DFT results

intermetallic Zr3Ti2Pt3 (P63/mcm), neutral Zr antisite on the Pt site, 32-atom cell by HISS => electronic density of states near the Fermi level (within about 0.4 eV) 0.576 states/eV per atom
MgCu6O8 (magnesium copper oxide) (Fm-3m) by HISS => electronic density of states near the Fermi level (within about 0.4 eV) 0.351 states/eV per atom
intermetallic Ru6CoCuAl8 (P4/mmm), neutral vacant Ru site (site 1 of 4), 32-atom cell by DFT-LDA => electronic density of states near the Fermi level (within about 0.4 eV) 0.596 states/eV per atom
intermetallic MgHfZrPd (P4mm), Ti at the Hf position, 1 in 8 by HSE => electronic density of states near the Fermi level (within about 0.4 eV) 0.454 states/eV per atom
NpH2 (neptunium hydride) (Fm-3m) by r2SCAN+SOC (remark: not the ground state) => electronic density of states near the Fermi level (within about 0.4 eV) 0.789 states/eV per atom, largest atomic spin magnetic moment 3.251 μ_B, maximum absolute m_orb over all atomic sites 1.464 μ_B
intermetallic Y5Ni2Sn (Fmmm), neutral vacant Sn site, 32-atom cell by r²SCAN => electronic density of states near the Fermi level (within about 0.4 eV) 0.966 states/eV per atom
intermetallic Ce4Cu3PtIn2 (Amm2) by HSE12s (remark: doubtful: the average over energy may be far from the value at the Fermi level itself, and can even change the other way) => electronic density of states near the Fermi level (within about 0.4 eV) 1.241 states/eV per atom
intermetallic Sc2IrAl (Fm-3m), neutral vacant Ir site, 32-atom cell by r2SCAN+SOC => electronic density of states near the Fermi level (within about 0.4 eV) 0.426 states/eV per atom
CdO (Fm-3m), S substituting for O, 1 in 16 by SG4 => electronic density of states near the Fermi level (within about 0.4 eV) 0.220 states/eV per atom
BaMgAgGe2 (barium magnesium silver germanide) (I-4m2) by GAM => electronic density of states near the Fermi level (within about 0.4 eV) 0.329 states/eV per atom
intermetallic Ca2Zn3Al (P63/mmc) by HSE => electronic density of states near the Fermi level (within about 0.4 eV) 0.301 states/eV per atom
D019 Mn3Ga (P63/mmc) by r2SCAN-L (remark: not the ground state) => electronic density of states near the Fermi level (within about 0.4 eV) 0.875 states/eV per atom, spin polarization around the Fermi energy -36.62 %, largest atomic spin magnetic moment 3.339 μ_B; vs experimental value: ordered moment = 2.4 μB (D0_19, for Mn)
intermetallic Ni4CuIn (F-43m), neutral vacant Ni site, 24-atom cell by HISS => electronic density of states near the Fermi level (within about 0.4 eV) 0.302 states/eV per atom, spin polarization around the Fermi energy -11.21 %, total spin magnetic moment of the cell 10.03 μ_B, largest atomic spin magnetic moment 0.992 μ_B
AgSO4 (P-1), neutral interstitial O, 36-atom cell by r2SCAN+D3(BJ) => electronic density of states near the Fermi level (within about 0.4 eV) 0.301 states/eV per atom
RuPt3Cu2Al2 (Fmmm) by WC => electronic density of states near the Fermi level (within about 0.4 eV) 0.467 states/eV per atom
Pt5NiAs (platinum nickel arsenide) (Pmmm), Sb at the As position, 1 in 4 by HSE (remark: doubtful: the run may have ended in a false, metastable or unconverged electronic or spin state) => electronic density of states near the Fermi level (within about 0.4 eV) 0.346 states/eV per atom, largest atomic spin magnetic moment 1.613 μ_B
intermetallic TaRhNiCu (I-4m2), Ru at the Rh position, 20% Ru by GGA-PBEsol => electronic density of states near the Fermi level (within about 0.4 eV) 0.509 states/eV per atom
intermetallic TaRh (Pmma), Zr at the Ta position (site 1 of 2), 1 in 12 by SOGGA => electronic density of states near the Fermi level (within about 0.4 eV) 0.851 states/eV per atom
ZrTi2C3 (I4/mmm), N substituting for C (next to 2 Ti and 4 Zr), 1 in 15 by DFT-LDA => electronic density of states near the Fermi level (within about 0.4 eV) 0.183 states/eV per atom
ordered MoAs0.75P0.25 (Pm), Ni at the As position (site 1 of 3), 1 in 12 by HSE => electronic density of states near the Fermi level (within about 0.4 eV) 0.413 states/eV per atom
Zr2PdGe2 (zirconium palladium germanide) (C2/m), neutral vacant Zr site (15-fold site), 30-atom cell by HSE => electronic density of states near the Fermi level (within about 0.4 eV) 0.384 states/eV per atom
Zr6NO2 (Pnnm), neutral interstitial N, 36-atom cell by GGA-PBEsol => electronic density of states near the Fermi level (within about 0.4 eV) 0.554 states/eV per atom
ZrFe4P2 (P42/mnm), As substituting for P, 1 in 8 by GGA-PBEsol => electronic density of states near the Fermi level (within about 0.4 eV) 1.030 states/eV per atom, spin polarization around the Fermi energy 0.29 %, total spin magnetic moment of the cell 14.7 μ_B, largest atomic spin magnetic moment 1.119 μ_B
Cr3Si-type V3Ni, Nb at the vanadium position, 1 in 24 by r²SCAN => electronic density of states near the Fermi level (within about 0.4 eV) 1.266 states/eV per atom
Zr2Si (zirconium silicide) (I4/mcm), Sn at the Si position, 1 in 8 by vdW-DF3-opt2 => electronic density of states near the Fermi level (within about 0.4 eV) 0.627 states/eV per atom
V4SnC2Se (P-6m2), P at the C position, 1 in 8 by DFT-LDA => electronic density of states near the Fermi level (within about 0.4 eV) 0.762 states/eV per atom
CaZn2GaSi (calcium zinc gallium silicide) (I-4m2), Pb at the Ga position, 1 in 5 by r²SCAN => electronic density of states near the Fermi level (within about 0.4 eV) 0.244 states/eV per atom
HfV3Al2C2 (P3m1), Mo substituting for V (site 3 of 3), 1 in 12 by HISS => electronic density of states near the Fermi level (within about 0.4 eV) 0.340 states/eV per atom
intermetallic Sr2AgPd3Al4 (P-4m2) by GGA-PBEsol => electronic density of states near the Fermi level (within about 0.4 eV) 0.523 states/eV per atom
intermetallic Sc3TaPt12 (P4/mmm) by r2SCAN-L => electronic density of states near the Fermi level (within about 0.4 eV) 0.469 states/eV per atom
Nb5Ru (P4/mmm), neutral Ru vacancy, 24-atom cell by HSE => electronic density of states near the Fermi level (within about 0.4 eV) 0.820 states/eV per atom
La2Pt2SbP (P3m1), neutral vacant Sb site, 24-atom cell by r2SCAN+SOC => electronic density of states near the Fermi level (within about 0.4 eV) 0.448 states/eV per atom